DFT results

- HfGeO$_{4}$ [Cmmm]: PW91 directional harmonic mean hole mass ⟨1/m$_{h}$*⟩⁻¹ 1.756 mₑ
- CsLiTa2O6 [Fm-3m]: DFT-LDA (remark: doubtful) directional harmonic mean hole mass ⟨1/m$_{h}$*⟩⁻¹ 1.512 mₑ
- YSc2N3 [P21/m]: r2SCAN meta-GGA directional harmonic mean hole mass ⟨1/m$_{h}$*⟩⁻¹ 0.363 mₑ
- Zn4GeSi3As8 [P-4]: DFT (PBE) directional harmonic mean hole mass ⟨1/m$_{h}$*⟩⁻¹ 0.097 mₑ